Computed values

Compound, Symmetry, Functional, Result
TaTiO₄, "Pc, monoclinic", r²SCAN+U, absolute value of the spin moment μS at the Ti site (SOC included) 0.69 μB; total spin magnetization with SOC 1.00 μB per formula unit
LiAc4RhO8, Cmmm, DFT (r2SCAN), absolute value of the spin moment μS at the Rh site (SOC included) 1.05 μB
RaFeBr4, I4122, r²SCAN+U+rVV10, absolute value of the spin moment μS at the Fe site (SOC included) 3.55 μB
Bi₅MnZr₁₀, "I422, tetragonal", DFT (r2SCAN), absolute value of the spin moment μS at the Mn site (SOC included) 3.77 μB
CoW, "P6₃/mmc, hexagonal", DFT (r2SCAN), absolute value of the spin moment μS at the Co site (SOC included) 0.73 μB
CaNp2Cl8, C2/m, r²SCAN+rVV10, absolute value of the spin moment μS at the Np site (SOC included) 3.56 μB
NpO2(SO4), P21/c, DFT (r2SCAN), absolute value of the spin moment μS at the Np site (SOC included) 0.70 μB; total spin magnetization with SOC 0.91 μB per formula unit
NbMn4Ir, F-43m, DFT (r2SCAN), absolute value of the spin moment μS at the Mn site (SOC included) 2.94 μB; absolute value of the spin moment μS at the Ir site (SOC included) 0.21 μB